Computed values

| compound | symmetry | functional | max. atomic moment [μ_B] | magnetisation μ$_{0M}$ [T] | unsigned degree of spin polarisation at E$_F$ [%] | magnetic energy difference ΔE = E$_{other}$ − E$_{FM}$ (lowest-energy other order) [meV per magnetic atom] |
|---|---|---|---|---|---|---|
| Mn$_4$LiN$_5$ | I4/m | r2SCAN meta-GGA | 2.95 | 0.00 | 0.0 | -70 |